At the hybrid DFT (HSE06) level, Sn2SiSe4 (P21/m) shows a theoretical minimum vertical gap between the valence and conduction bands of 1.62 eV, a theoretical band gap in the presence of spin-orbit coupling of 1.29 eV and a theoretical direct band gap with SOC of 1.59 eV.
At the hybrid DFT (HSE06) level, monoclinic LaMoO4Cl (#12) shows a theoretical minimum vertical gap between the valence and conduction bands of 4.50 eV and a theoretical band gap in the presence of spin-orbit coupling of 4.13 eV.